Computed values

crystal	system	functional	remark	⁷¹Ga C_Q [MHz]
amorphous InGaZnO4 generated with a cooling rate of 270 K/ps	Ga atom (bonded to 4 O at 1.82 to 1.90 Å) (the higher in coupling of 2 such), no defects, quench #6	r2SCAN with semicore states	such values missed their lab check; a learned potential made the glass	22.6